With DD-RSH-CAM, we obtain for indium-site rhenium in InAl3P4 in No. 215 (alloy with an ordered atomic arrangement) a nearest-neighbour Re–P distance, charge state +2 of 2.30 Å, a Re off-site displacement, q = +2 of 0.02 Å, a nearest-neighbour Re–P distance, charge state +1 of 2.31 Å, a Re off-site displacement, q = +1 of 0.01 Å, a nearest-neighbour Re–P distance, charge state 0 of 2.31 Å and a Re off-site displacement, q = 0 of 0.00 Å.